Calculated properties

Within GAM, HgS (P4₂/mnm, #136) is found to have a computed E_gap (HOMO-LUMO) of 0.000 eV.